formula, symmetry, functional, formation energy [eV/atom]
triclinic SrW2O7, P-1, r2SCAN, -2.60
orthorhombic La4NiSb5, Cmcm, r2SCAN+rVV10, -1.22
monoclinic HfGe2N4, C2/m, r2SCAN, -0.67
Sc5C2, P-3m1, r2SCAN, -0.49
Ti3WN6, C2/m, r2SCAN, -1.14
hexagonal Ti4SiN3, P63/mmc, r2SCAN, -1.62
tetragonal KNa2VO4, I-42m, r2SCAN, -2.36
orthorhombic BaNiTiO4, Pmc21, r2SCAN+U, -2.56